formula  symmetry  system  functional  remark  change in the work function from the clean surface's [eV]
Cu  Fm$\bar{3}$m, #225  Cl atom adsorption on the (111) surface, unreconstructed, with the B step (close-packed, with a triangular microfacet), on the vicinal (332) surface with terraces 11.7 Å wide, one Cl per 7.6 Å of step, with Cl at the step, bonded to 2 Cu of the step's edge  DFT-PBEsol  converged only to about 0.04 eV  0.42
Pt  Fm$\bar{3}$m, #225  O atom adsorption on the (111) surface, unreconstructed, with the B step (close-packed, with a triangular microfacet), on the vicinal (332) surface with terraces 12.8 Å wide, one O per 8.3 Å of step, with O in the terrace's middle, in an fcc hollow, bonded to 3 Pt of the terrace  DFT-PBEsol  converged only to about 0.04 eV  0.04
Ru  P6$_3$/mmc, #194  F atom adsorption on the (0001) surface, unreconstructed, with the B step (close-packed, with a triangular microfacet), on the vicinal (01-19) surface with terraces 10.5 Å wide on average, between A and B steps in turn, one F per 8.1 Å of step, with F in the terrace's middle, in an hcp hollow, bonded to 3 Ru of the terrace  DFT-PBEsol  converged only to about 0.04 eV  0.06
Ag  Fm-3m  adsorbed atomic S on the (111) surface, unreconstructed, with the A step (close-packed, with a square microfacet), on the vicinal (557) surface with terraces 14.1 Å wide, one S per 8.6 Å of step, with S at the step, bonded to 2 Ag of the step's edge and 2 Ag of the step's foot  DFT-PBEsol  converged only to about 0.04 eV  0.13
Ni  Fm$\bar{3}$m, #225  cadmium impurity atom on the (111) facet, unreconstructed, with the B step (close-packed, with a triangular microfacet), on the vicinal (332) surface with terraces 11.3 Å wide, one Cd per 7.3 Å of step, with Cd in place of a top-layer Ni atom at the step's foot  DFT-PBEsol  converged only to about 0.04 eV  -0.02
Mo  Im$\bar{3}$m, #229  manganese impurity atom on the (110) facet, unreconstructed, with the step along [1-11], on the vicinal (5 4 -1) surface with terraces 11.5 Å wide, one Mn per 8.1 Å of step, with Mn as an adatom on the terrace  DFT-PBEsol  converged only to about 0.04 eV  -0.31